First-principles data

Experimentally, unstrained MgGeN2 (Pna21) has a density of 4.41 g/cm³ (X-ray density, X-ray powder diffraction). rhombohedral magnesium germanium nitride (R-3m) (-2% biaxial strain in the (0001) plane) was studied in PBEsol, where its lattice constant a equals 2.905 Å, its lattice constant c equals 14.99 Å, its density equals 5.680 g/cm³, its mean distance to the nearest neighbour equals 2.055 Å, its shortest distance from N to its first shell of neighbours equals 2.015 Å and its longest distance from N to its first shell of neighbours equals 2.173 Å. rhombohedral Hf5C2N3 (R-3m) (-3% biaxial strain in the (0001) plane) was studied in PBE, where its lattice constant a equals 3.145 Å, its lattice constant c equals 40.43 Å, its density equals 13.78 g/cm³, its mean distance to the nearest neighbour equals 2.247 Å, its shortest distance from N to its first shell of neighbours equals 2.236 Å and its longest distance from N to its first shell of neighbours equals 2.295 Å. Within r2SCAN, MgSc2GeO6 (P21/c) (at 5 GPa) is found to have a lattice constant a of 4.975 Å, a lattice constant b of 5.304 Å, a lattice constant c of 8.860 Å, a density of 4.834 g/cm³, a mean distance to the nearest neighbour of 1.925 Å and a shortest distance from O to its first shell of neighbours of 1.854 Å. tetragonal Sr2TiRuO6 (I4/m) (+2.4% biaxial strain in the (001) plane) was studied in PBE, where its lattice constant a equals 5.694 Å, its lattice constant c equals 7.784 Å, its density equals 5.529 g/cm³, its mean distance to the nearest neighbour equals 2.127 Å, its shortest distance from O to its first shell of neighbours equals 1.926 Å and its longest distance from O to its first shell of neighbours equals 2.020 Å. Measurements on ScAl2 (Fd-3m) find a = 7.579 Å (MgCu2 type) and a density of 3.017 g/cm³ (X-ray density). C15 ScAl2 (Fd-3m) was studied in PBEsol, where its lattice constant a equals 7.527 Å, its density equals 3.081 g/cm³ and its mean distance to the nearest neighbour equals 2.814 Å. Within PBE, NaLiVO2 (Cm) is found to have a lattice constant a of 5.174 Å, a lattice constant b of 2.957 Å, a lattice constant c of 8.173 Å, a density of 2.998 g/cm³, a mean distance to the nearest neighbour of 2.076 Å and a β of the conventional cell of 90.37 °. Within PBEsol, rhombohedral C3Si2 (R3m) (-3% biaxial strain in the (11-20) plane) is found to have a lattice constant a of 2.934 Å, a lattice constant c of 36.40 Å, a density of 3.316 g/cm³, a mean distance to the nearest neighbour of 1.694 Å, a shortest distance from C to its first shell of neighbours of 1.507 Å and a longest distance from C to its first shell of neighbours of 1.837 Å. tetragonal SrMg5EuSi3 (P4mm) was studied in PBE+U, where its lattice constant a equals 4.476 Å and its lattice constant c equals 11.93 Å. B2NP (C2/m) was studied in rev-vdW-DF2, where its lattice constant a equals 14.40 Å, its lattice constant b equals 2.832 Å, its lattice constant c equals 5.047 Å, its density equals 2.268 g/cm³, its mean distance to the nearest neighbour equals 1.562 Å and its β of the conventional cell equals 108.5 °. CrFeNi4O8 (C2/m) was studied in PBE+U, where its lattice constant a equals 10.28 Å, its lattice constant b equals 5.875 Å, its lattice constant c equals 5.967 Å and its β of the conventional cell equals 124.9 °. W2Mo2S7Se (P3m1) was studied in PBE+D3(BJ), where its lattice constant a equals 3.167 Å, its lattice constant c equals 24.36 Å, its density equals 6.776 g/cm³, its mean distance to the nearest neighbour equals 2.415 Å, its shortest distance from Se to its first shell of neighbours equals 2.524 Å and its longest distance from Se to its first shell of neighbours equals 2.524 Å. Within r2SCAN, monoclinic In3AlN4 (Pm) (+0.75% biaxial strain in the (100) plane) is found to have a lattice constant a of 5.527 Å, a lattice constant b of 3.445 Å, a lattice constant c of 6.016 Å, a density of 6.196 g/cm³, a mean distance to the nearest neighbour of 2.027 Å and a shortest distance from N to its first shell of neighbours of 1.886 Å.